Computed values

1. Pt$_5$Ti, (100)-oriented slab, thickness ≈ 10 Å, Cu substituted for the outermost Pt: DFT-HSE06 work function 3.8 eV
2. ordered In$_{0.75}$Ga$_{0.25}$N (11$\bar{2}$0) in R$\bar{3}$m, #166, 6.4 Å thick: DFT-r2SCAN work function 4.8 eV
3. CaNiIn2 in Cmcm, (001) surface, 11.3 Å film: DFT-r2SCAN work function 4.2 eV
4. Al$_3$Cu$_2$Co (11$\bar{2}$0) in P3m1, #156, 5.4 Å thick: DFT-HSE06 work function 4.2 eV
5. tantalum phosphide (100) in I4$_1$md, #109, 8.3 Å thick: r2SCAN+SOC work function 4.8 eV
6. WTa$_{11}$ (010) in Cmmm, #65, 20.8 Å thick: DFT-r2SCAN work function 4.8 eV
7. SnPd$_4$Sc$_2$Mg (11$\bar{2}$0) in R$\bar{3}$m, #166, 6.8 Å thick: DFT-HSE06 work function 4.1 eV
8. AlB2P2As, (100) film, about 9 Å thick (on the ordered crystal's own axes), with N for the outermost As: DFT-r2SCAN work function 4.8 eV
9. ordered Hf$_{0.5}$Ti$_{0.5}$S$_2$, Nb substituting for Hf in a sheet, 1 out of 6: DFT-PBEsol (remark: doubtful) work function 5.6 eV
10. AlFe$_4$VSi$_2$ (11$\bar{2}$0) in R$\bar{3}$m, #166, 3.9 Å thick: DFT-r2SCAN (remark: doubtful) work function 4.6 eV
11. InPd$_2$Ce (10$\bar{1}$0) in P6$_3$/mmc, #194, 11.9 Å thick: DFT-PBEsol work function 3.4 eV
12. IrHf$_2$Si$_2$, (100)-oriented slab, roughly 8 angstroms thick, using the ordered phase's crystallographic axes, outermost iridium atoms replaced by cobalt: DFT-PBEsol work function 4.2 eV
13. PtMoHf$_2$Si$_2$ (100) in Pmn2$_1$, #31, 11.1 Å thick: DFT-r2SCAN work function 4.0 eV
14. GaNiTa (10$\bar{1}$0) in P$\bar{6}$2m, #189, 21.7 Å thick: DFT-HSE06 work function 4.3 eV
15. GaTi$_4$C$_2$As (11$\bar{2}$0) in P$\bar{6}$m2, #187, 4.6 Å thick: DFT-r2SCAN work function 3.9 eV
16. Ag4Cu in C2/c, (001) surface, 6.9 Å film: DFT-PBEsol work function 4.7 eV
17. Zn$_5$Pd$_2$, (100)-oriented slab, ~13 Å thick: DFT (LDA) work function 4.1 eV
18. Mo$_8$Nb (110) in I4/mmm, #139, 20.0 Å thick: MGGAC work function 4.7 eV
19. AgPtSc (001) in P4/nmm, #129, 8.7 Å thick: HSEsol+SOC work function 4.7 eV
20. AlTi$_2$O$_5$ (001) in Cmcm, #63, 9.7 Å thick: optPBE-vdW work function 3.6 eV
21. Ca2Cu2Ga, (100) film, about 8 Å thick: HISS work function 3.2 eV
22. RbK2PtO4 in I-4m2, (100) surface, 12.7 Å film: DFT-PBEsol work function 4.5 eV
23. Hf$_5$N$_4$ (10$\bar{1}$1) in R$\bar{3}$m, #166, 8.2 Å thick: DFT-r2SCAN work function 3.9 eV
24. Ti$_5$O$_2$, (001)-oriented slab, thickness ≈ 8 Å, Zr substituted for the outermost Ti: DFT-r2SCAN work function 3.0 eV
25. LaMg$_4$Ba$_3$ (110) in P4/mmm, #123, 8.8 Å thick: DFT-HSE06 work function 2.7 eV
26. ordered TiS$_{0.5}$Te$_{1.5}$ in Pm, #6, free-standing 2D crystal, 2L: r2SCAN+D3(BJ) (remark: doubtful) work function 5.0 eV
27. AlFeGe (001) in P4/nmm, #129, 10.9 Å thick: DFT-r2SCAN work function 4.0 eV
28. Al$_3$ZnRu$_2$ (101) in P4/mmm, #123, 8.7 Å thick: HISS+SOC work function 3.9 eV
29. MgY3Pd2CuAl2 in Amm2, (110) surface, 3.8 Å film: DFT-PBEsol work function 2.9 eV
30. AlCo$_8$ (001) in I4/mmm, #139, 5.2 Å thick: DFT-HSE06 (remark: doubtful: the cells may be in different spin or electronic states, so their differences needn't come from the stated change) work function 4.2 eV
31. Bi$_2$NiTi$_4$ (101) in I4/mcm, #140, 10.8 Å thick: DFT-r2SCAN work function 3.8 eV
32. MnCoPtGa in F-43m, (110) surface, 4.2 Å film: DFT-r2SCAN work function 4.5 eV